DFT results

At the HSE06@PBE level, SbIn3O6 (R3) shows a calculated bandgap of 2.2 eV.

At the PBEsol+U level, MnSbO3 (C2/c) (ferromagnetically ordered) shows a calculated bandgap of 0.0 eV.